First-principles data

Formula  Space group  Case  Theory  Remark  Result
HgCu2SiSe3S  Cm, no. 8  S vacancy (V_S), in the growth that favours it most  r2SCAN with HSE06 band edges  -  formation energy with Fermi level at valence band top (charge +2) 1.02 eV; formation energy with Fermi level at valence band top (charge +1) 1.94 eV; formation energy with Fermi level at valence band top (charge 0) 1.20 eV; formation energy with Fermi level at valence band top (charge -1) 2.33 eV; formation energy with Fermi level at valence band top (charge -2) 3.75 eV
Bi2ErO4Cl  P4/mmm, no. 123  O vacancy (V_O), in the growth that favours it most  r2SCAN with HSE06 band edges  further charges may be stable  formation energy with Fermi level at valence band top (charge +2) -3.14 eV